First-principles data

[PBEsol] monoclinic Sn2SiGe3 (Cm), (010) face, 6.3 Å layer with hydrogen surface passivation: E_vac − E_CBM = 3.47 eV
[PBE] W3SSe5, sheet (remark: doubtful): E_vac − E_CBM = 3.48 eV